DFT results

## VFePdPt in I-4m2
DFT-r2SCAN results
magnetization: 0.25 T
degree of spin polarisation at the Fermi energy: -61 %

## Fe2Rh4InAl in P4/mmm
DFT-r2SCAN results
magnetization: 0.92 T
degree of spin polarisation at the Fermi energy: -42 %

## CrV3(PO4)6 in R3
r2SCAN+U results
magnetization: 0.082 T

## MnPdAs in P-62m
DFT-r2SCAN results
magnetization: 0.98 T
degree of spin polarisation at the Fermi energy: 75 %